Crystal	System	Method	Remark	Result
H-covered AlN(0001) surface	reaction H* + H* → H2(g) (recombinative desorption) at two neighbouring top atoms (Al-H and Al-H), 3/4 of top-layer atoms capped by H, 1.00 nm² supercell	HSE06-D3(BJ)//r²SCAN+rVV10	its k-points omit Γ, so the gap may be too wide	calculated pre-reaction bandgap of the thin slab with surface states included 4.84 eV; E_HOMO (slab, vs. vacuum, before reaction) -8.65 eV; lowest unoccupied energy level of the starting slab with respect to vacuum -3.81 eV; calculated band gap of the thin slab after the reaction step (surface states included, any gas-phase product removed) 1.77 eV; E_HOMO − E_vac of the slab after the reaction step with any gaseous product removed -5.73 eV; slab LUMO energy relative to vacuum after the reaction step (any gaseous product removed) -3.96 eV
Ge(100)-(2×1):Br with one Br per dimer atom	etch step (*Ge)2(*GeBr)GeBr + H2O(g) + H2O(g) → (*Ge)2(*GeBr)Ge(OH) + HBr(g) + H2O(g) (H2O replacing Br, with a second H2O as the proton's relay), 1.28 nm² surface cell	HSE06-D3(BJ)//r²SCAN+rVV10	its k-points omit Γ, so the gap may be too wide; the saddle may be that of another motion	calculated thin-slab band gap including surface states at the transition state 1.60 eV
β-Si3N4(0001) surface with 6.0 F atoms and 6.0 NH groups per nm²	etch step (*N)2SiF2 + HCl(g) → (*N)SiClF2 + *NH (HCl breaking the Si-N back bond; once the site has reacted with 1 HF; the site also has a dative bond to *NH2), 1.50 nm² surface cell	HSE06-D3(BJ)//r²SCAN+rVV10	one edge is a state of the slab's back	calculated pre-reaction bandgap of the thin slab with surface states 5.00 eV; HOMO level of the slab before the etch step (E_vac = 0) -7.13 eV; pre-reaction lowest unoccupied energy level of the slab with respect to vacuum -2.13 eV; calculated thin-slab band gap including surface states at the transition state 5.01 eV
α-quartz SiO2(0001) (bare, siloxane-bridged surface, no silanols)	etch step (*O)2SiF2 + HF(g) + H2O(g) → (*O)SiF3 + *OH + H2O(g) (HF breaking the Si-O back bond, with H2O as the proton's relay; once the site has reacted with 2 HF), 1.44 nm² surface cell	r²SCAN+rVV10	one edge is a state of the slab's back	calculated pre-reaction bandgap of the thin slab with surface states 6.34 eV; calculated thin-slab band gap including surface states at the transition state 5.97 eV; calculated band gap Eg of the thin slab after reaction (surface states included, any gas-phase product removed) 6.25 eV
H-Si(111) surface with each top Si atom singly terminated	etch step (*Si)GeH2Cl + H(g) → *Si• + GeH3Cl(g) (H• breaking the last Ge-Si back bond, from the Ge side), 1.15 nm² surface cell	r²SCAN+rVV10	its k-points omit Γ, so the gap may be too wide	calculated pre-reaction bandgap of the thin slab with surface states 1.43 eV; calculated band gap Eg of the thin slab after reaction (surface states included, any gas-phase product removed) 1.12 eV
hydroxylated Al2O3(0001) of the α phase, with 15.3 bridging OH groups per nm²	reaction O-H* + SiMe4 → O-SiMe3* + CH4 (first ligand exchange), 1.37 nm² supercell	HSE06-D3(BJ)//r²SCAN+rVV10	-	calculated pre-reaction bandgap of the thin slab with surface states included 5.65 eV; E_HOMO (slab, vs. vacuum, before reaction) -6.32 eV; lowest unoccupied energy level of the starting slab with respect to vacuum -0.67 eV; calculated band gap of the thin slab after the reaction step (surface states included, any gas-phase product removed) 4.63 eV; E_HOMO − E_vac of the slab after the reaction step with any gaseous product removed -5.34 eV; slab LUMO energy relative to vacuum after the reaction step (any gaseous product removed) -0.71 eV
4H-SiC(11-20) slab with the remaining surface sites capped by H atoms	reaction SiCl2(g) + CH3* → CH2(SiHCl2)* (insertion in a surface bond) at a surface Si atom, one C neighbour carrying H, 1.07 nm² slab cell	HSE06-D3(BJ)//r²SCAN+rVV10	its k-points omit Γ, so the gap may be too wide	calculated pre-reaction bandgap of the thin slab with surface states included 4.53 eV; E_HOMO (slab, vs. vacuum, before reaction) -5.89 eV; lowest unoccupied energy level of the starting slab with respect to vacuum -1.36 eV; calculated band gap of the thin slab at the transition state (surface states included) 3.53 eV; calculated band gap of the thin slab with adsorbed products (surface states included) 4.55 eV
bare AlAs (110) surface	reaction InCH3(g) → InCH3* (adsorption of a growth species), 1.36 nm² supercell	r²SCAN+rVV10	its k-points omit Γ, so the gap may be too wide	calculated surface-state-inclusive gap of the thin slab before adsorption 1.85 eV; calculated slab band gap after adsorption 1.81 eV
hydroxylated monoclinic HfO2(001), with 7.6 bridging OH per nm²	reaction O-H* + (O)2Zr(NMe2)2* → (O)3Zr(NMe2)* + HNMe2 (later ligand exchange; following O-H* + Zr(NMe2)4 → O-Zr(NMe2)3* + HNMe2 and then O-H* + O-Zr(NMe2)3* → (O)2Zr(NMe2)2* + HNMe2; the grafted Zr is bonded to three O of the surface), 1.06 nm² cell	HSE06-D3(BJ)//r²SCAN+rVV10	may be largely strain	calculated band gap of the thin slab after the reaction step (surface states included, any gas-phase product removed) 3.92 eV; E_HOMO − E_vac of the slab after the reaction step with any gaseous product removed -5.84 eV; slab LUMO energy relative to vacuum after the reaction step (any gaseous product removed) -1.91 eV
h-BN monolayer	reaction NH3 → NH2* + H* (dissociative adsorption), 1.35 nm² supercell	r²SCAN+rVV10	-	calculated pre-reaction bandgap of the thin slab with surface states included 5.59 eV; calculated band gap of the thin slab at the transition state (surface states included) 4.91 eV; calculated band gap of the thin slab with adsorbed products (surface states included) 4.46 eV
dimerized Si0.5Ge0.5(100)-(2×1) with all dimer atoms singly capped by hydrogen	etch step (*Ge)(*Si)(*SiH)GeH + H(g) → (*Ge)(*Si)GeH2 + *SiH• (H• breaking the Ge-Si dimer bond, from the Ge side), at a site with one Ge that starts bonded to H at 1.54, Si at 2.40, Si at 2.46 and Ge at 2.44 Å, whose 2.46 Å bond breaks, 1.22 nm² cell	HSE06-D3(BJ)//r²SCAN+rVV10	its k-points omit Γ, so the gap may be too wide; one random arrangement of the alloy	calculated pre-reaction bandgap of the thin slab with surface states 2.07 eV; HOMO level of the slab before the etch step (E_vac = 0) -5.26 eV; pre-reaction lowest unoccupied energy level of the slab with respect to vacuum -3.19 eV; calculated thin-slab band gap including surface states with the products adsorbed 1.59 eV
GaN(10-10), with one NH2 on each top Ga and one H on each top N	etch step *Ga + *NH2 + HCl(g) + H2O(g) → *Ga-Cl + H2O(g) + NH3(g) (HCl turning NH2 into NH3, with H2O as the proton's relay), 0.99 nm² cell	HSE06-D3(BJ)//r²SCAN+rVV10	the saddle covers only a later part of the step	calculated thin-slab band gap including surface states at the transition state 3.54 eV